Simulation summary

## (1 0 0)-oriented Ir8Mo surface in No. 139, d_slab = 16.3 Å
vdW-DF results
work function φ: 4.5 eV